| Compound | Symmetry | Case | Theory | Remark | Result |
|---|---|---|---|---|---|
| AlSiPS | P3m1 | - | r2SCAN+rVV10 | - | computed monolayer band gap 2.20 eV; computed smallest direct gap of the isolated layer 2.66 eV |
| antifluorite Na2Se | - | oxygen on the selenium site (O_{Se}) | r2SCAN+rVV10 with HSE06 band edges | - | no. of unpaired electrons for defect charge +1 1; no. of unpaired electrons for defect charge 0 0.00 |
| wolframite-type InNbO4 | - | indium vacancy migration, ion charge: 3, path: the easiest | r2SCAN on a learned potential's paths | - | migration energy 2.39 eV |
| (011) IrIn3 surface | Pnma | top layer In, then Ir | DFT-r2SCAN | - | directionally averaged tensile surface stress 0.7 N/m |
| Sc2(CN2)3 | R-3c | N vacancy | r2SCAN with HSE06 band edges | further charges may be stable | E_ZPL (hole capture, initial charge 0) 3.52 eV; relaxation energy for hole capture in charge state 0 0.74 eV; mean phonon energy of the q → q + 1 hole-capture transition with q = 0 100 meV; classical barrier height Eb for nonradiative h⁺ capture at q = 0 2.63 eV; luminescence band maximum for radiative capture of a hole by the defect with charge 0 2.78 eV; free-to-bound emission linewidth at 300 K (hole capture in charge state 0) 0.65 eV |
| MgScGaO4 | Imma | gallium monovacancy (V_{Ga}) | r2SCAN with HSE06 band edges | - | transition level ε(-2/-3) measured from the VBM 2.62 eV; transition level ε(-2/-3) measured down from the CBM 2.15 eV |
| (0001) Mn5Ge3 surface | P6_3/mcm | top layer Mn3Ge3, then 2 Mn | DFT-r2SCAN | - | vacuum work function 4.48 eV |
| Ba2VN3 | Cmce | barium monovacancy (v_{Ba}), 8f site at (0, 0.06, 0.15), most favorable growth conditions for the defect | r2SCAN with HSE06 band edges | further charges may be stable | formation energy (charge -1, Fermi level at VBM) 4.01 eV; formation energy (charge -2, Fermi level at VBM) 4.54 eV |
| Ni2Sc2O7 | Fd-3m | self-localized hole | DFT-r2SCAN | no self-trapped carrier was found | self-trapping energy EST 0.00 eV |
| Ag2MgGeO4 | I-4 | aluminum on the magnesium site (Al_{Mg}) | r2SCAN with HSE06 band edges | further charges may be stable | transition level ε(+1/0) measured down from the CBM 0.05 eV |
| BeZnGe2As4 | I-4 | neutral zinc monovacancy (V_{Zn}), zinc chemical potential at its upper limit | DFT-r2SCAN | - | defect formation energy 2.43 eV |
| Sc2GeSe4 | Fd-3m | interstitial Sc, in the growth that favours it most | r2SCAN+rVV10 with HSE06 band edges | - | formation energy (charge +3, Fermi level at VBM) 1.82 eV; formation energy (charge +2, Fermi level at VBM) 2.08 eV |
| RbYS2 | R-3m | phosphorus on the sulfur site (P_{S}) | r2SCAN+rVV10 with HSE06 band edges | - | no. of unpaired electrons for defect charge +3 0.00; no. of unpaired electrons for defect charge +2 1; no. of unpaired electrons for defect charge 0 1; no. of unpaired electrons for defect charge -1 0.00 |
| (010) epsilon-Ag3Sn surface | Pmmn | top layer AgSn, then 2 Ag and, on the other side, top layer 2 Ag, then AgSn | DFT-r2SCAN | - | surface energy γ̄ (mean of top and bottom surfaces) 0.82 J/m²; mean direction-averaged surface stress (tensile positive) 0.7 N/m |
| BeGeN2 | I-42d | interstitial N | r2SCAN with HSE06 band edges | - | transition level ε(+2/+1) measured from the VBM 0.60 eV; transition level ε(+2/+1) measured down from the CBM 3.86 eV; transition level ε(+1/0) measured from the VBM 2.14 eV; transition level ε(+1/0) measured down from the CBM 2.32 eV; transition level ε(0/-1) measured from the VBM 2.91 eV; transition level ε(0/-1) measured down from the CBM 1.55 eV |
| Mg2HgCdS4 | I-42m | sulfur monovacancy (V_{S}), under the most favorable growth conditions for the defect | r2SCAN with HSE06 band edges | further charges may be stable | midgap formation energy 2.12 eV |
| Ge2TeSe | R3m | tellurium antisite on the germanium site (Te_{Ge}), under growth conditions most conducive to the defect, on the 3a site at (0, 0, 0.17) | r2SCAN+rVV10 with HSE06 band edges | further charges may be stable | midgap formation energy 0.24 eV |
| SnB2O3F2 | P31m | interstitial O | r2SCAN+rVV10 with HSE06 band edges | further charges may be stable | free-to-bound emission linewidth at 300 K (hole capture in charge state -1) 0.85 eV |
| anosovite-type Ta3N5 | - | tantalum monovacancy (V_{Ta}), 4c position, (x, y, z) = (0, 0.2, 0.25) | r2SCAN with HSE06 band edges | - | transition level ε(+1/0) measured from the VBM 1.39 eV; transition level ε(+1/0) measured down from the CBM 0.85 eV; transition level ε(0/-5) measured from the VBM 1.58 eV; transition level ε(0/-5) measured down from the CBM 0.66 eV |
| CuAsCl | R-3m | - | r2SCAN+rVV10 | - | layer strain upon isolation from the bulk -0.4 %; interlayer distance in the bulk crystal 10.62 Å; minimum interlayer atom–atom distance 3.61 Å |
| cubic SrRuO3 | - | neutral oxygen monovacancy (V_{O}), oxygen chemical potential at its upper limit | DFT-r2SCAN | Another defect let the crystal relax to a form that is 22 meV per atom lower, so the crystal is unstable at 0 K, and these numbers are for the undistorted form | defect formation energy 3.17 eV |
| Na4CoO4 | P-1 | (10-1) surface, ending in Na over NaO, from the bulk band edges | DFT-HSE06 | - | EA 1.34 eV |
| 4H-SiC | - | carbon–hydrogen defect pair (C_{i}–H_{i}) | DFT-r2SCAN | - | transition level ε(+1/0) measured from the VBM 0.96 eV; transition level ε(0/-1) measured from the VBM 2.30 eV |
| SrBe3O4 | P-62c | native oxygen interstitial (O_{i}) | DD-RSH-CAM | - | transition level ε(+1/0) measured from the VBM 1.66 eV; transition level ε(+1/0) measured down from the CBM 6.05 eV; transition level ε(0/-1) measured from the VBM 3.42 eV; transition level ε(0/-1) measured down from the CBM 4.30 eV; transition level ε(-1/-2) measured from the VBM 3.67 eV; transition level ε(-1/-2) measured down from the CBM 4.04 eV |